DFT results

| formula | system | method | remark | stable charge state q for all Fermi levels in the 4H-SiC gap [e] |
|---|---|---|---|---|
| C dangling bond (backed by three Si, a C adatom over a second-layer C) with added F near the interface of SiO2 on the polar faces of 4H-SiC (model 2) | 0.4 Å from interface 1 on the amorphous SiO<sub>2</sub> side, Si-face (0001) 4H-SiC/SiO<sub>2</sub> interface | DFT-HSE06 | one site in one model; shallow levels aren't counted; a lower structure may be missing | 0.00 |